Crystal & Case & Method & Remark & Adsorption energy, defined as E(adsorbate/surface) − E(surface) − E(free adsorbate) [eV] \\
\hline
SiCl$_{4}$ on α-cristobalite SiO$_{2}$ (101) with 4.9 Si-H groups per square nanometre & adsorbed as the whole molecule, 0.61 per square nanometre & CCSD(T)-corrected RPA+rSE//r2SCAN+rVV10 & not checked against measurements & -0.30 \\